{"compound": "gaseous ScI2⁺", "system": "singlet, cation of: scandium diiodide", "method": "ωB97X-D3(BJ)", "Sc-I distance (center to ligand) [Å]": 2.515, "I-Sc-I angle [degrees]": 117}